[r2SCAN] Ag2AuGe (C2/c): interband contribution to ε2 at 0.5 eV = 69, interband contribution to ε2 at 0.75 eV = 56, interband contribution to ε2 at 1 eV = 43, interband contribution to ε2 at 1.25 eV = 29, interband contribution to ε2 at 1.5 eV = 23, interband contribution to ε2 at 2 eV = 15